Simulation summary

WC gives Pb2SeS in No. 123 (remark: doubtful: it includes the strain energy of another functional's geometry) an energy of mixing from PbSe and PbS in the Fm-3m structure of 13.20 meV/atom.